Simulation summary

Formula	Space group	Case	Method	Result
hexagonal EuGaGe	P63/mmc	-	DFT (PBEsol)	computed Eg 0.0 eV
Ru2Cu4Al5In3	C2	-	r2SCAN meta-GGA	density of electronic states g(E) within roughly 0.4 eV on either side of the Fermi level 0.341 states/eV per atom
thortveitite-type manganese(II) diarsenate	-	collinear AFM, moments changing sign from one (100) plane to the next	optPBE-vdW	magnetic moment 0.0 μB/atom
hexagonal Mg2WMoN4	P-6m2	-	RPA@r²SCAN	formation energy -1.0 eV per atom